Simulation summary

Compound & Space group & Theory & Formation energy per atom [eV/atom] & experiment \\
\hline
gallium orthoarsenate & #82 & r2SCAN+rVV10 & -1.66 & GaAsO4 (P3121): formation enthalpy -240.6 kcal/mol, or -1.739 eV/atom (298 K) \\
ScBa2LiSi2 & #115 & r2SCAN+rVV10 & -0.55 & - \\
NiCu2Al4 & R-3m & r2SCAN & -0.34 & - \\
Cs4S5 & #8 & r2SCAN+rVV10 & -1.04 & - \\
CoThGe & #62 & r2SCAN & -0.56 & - \\
In4Ir4Sc & #166 & r2SCAN & -0.43 & - \\
Ni4Sb & C2/c & r2SCAN & -0.05 & - \\
TcLi3O5 & #12 & r2SCAN+rVV10 & -1.91 & - \\
PbPt2Cs & #194 & r2SCAN+rVV10 & -0.13 & - \\
ScSF & #87 & r2SCAN & -2.97 & - \\
monoclinic ScOF & P21/c & HSE06+D3 & -4.00 & - \\
CuThP2 & #129 & r2SCAN & -0.98 & - \\
Ga2Pt2Ge & #194 & r2SCAN & -0.56 & - \\
Ca2LaNbO6 & R3 & r2SCAN & -3.37 & - \\
Y5Li2Cs3O10 & #160 & r2SCAN & -2.96 & - \\
Th3KAs4 & #166 & r2SCAN & -1.40 & - \\